| Crystal | Space group | Case | Theory | Remark | Surface formation energy [J m-2] |
|---|---|---|---|---|---|
| La3PSe2 | Immm | (001) surface, 6.4 Å film | GGA-PBEsol | - | 0.85 |
| Cs4CaF5 | I4/m | (001) surface, 4.5 Å film | r2SCAN meta-GGA | - | 0.21 |
| AuSb | Pnma | (100) slab, 12.3 Å thick film | GGA-PBEsol | - | 0.74 |
| MgHg4SeTe4 | Imm2 | (010) slab, 9.1 Å thick film | mBEEF | doubtful: it includes the strain energy of another functional's geometry | 0.18 |